Calculated properties

compound & system & method & remark & result \\
\hline
an isolated pair of neutral Mg and W atoms & lowest electronic state found, the interaction energy over the bare nuclei's repulsion & scalar-relativistic r2SCAN & not checked against measurements; lacks spin-orbit coupling, which matters here & screening function of the repulsive pair potential at 1.5 Å 0.00177; screening function of the repulsive pair potential at 1.6 Å 0.00137; screening function of the repulsive pair potential at 1.8 Å 0.000777; screening function of the repulsive pair potential at 2 Å 0.000360; screening function of the repulsive pair potential at 2.2 Å 9.47e-05; screening function of the repulsive pair potential at 2.4 Å -6.29e-05 \\
gaseous TiCpBr2 & name: dibromo(cyclopentadienyl)titanium & ωB97M-V//ωB97X-D3(BJ) & - & titanium 3d content of the orbital containing the added electron in the relaxed negative ion 82 %; bromine 4p content of the orbital containing the added electron in the relaxed negative ion 8 %; carbon 2p content of the orbital containing the added electron in the relaxed negative ion 5 %; residual weight of the relaxed anion's extra-electron orbital after projecting out the occupied free-atom shells 5 %; root-mean-square (RMS) radius of the orbital occupied by the extra electron in the geometry-optimized anion 1.4 Å \\
bcc Mo(110) / 7.1 F atoms per nm² / bcc W(110) junction & bottom layer first, strain at most 0.3%, close-packed rows parallel & r2SCAN + Landauer transport & this method missed its lab check on sharp joins of pure metals; an idealized interface & resistance-area product 1.28 fΩ m²; average reflection probability R for electrons incident from the lower Mo side 62.8 %; mean electron reflection probability for incidence from the upper W 46.8 %; ballistic Landauer conductance per unit area 0.4296 ×10¹⁵ S/m² \\
the gas-phase dissociation Si(CF3)2 → Si(CF3) + CF3 & - & PBE0-D3(BJ)//ωB97X-D3(BJ) & not checked against measurements & bond dissociation energy D_0 2.77 eV \\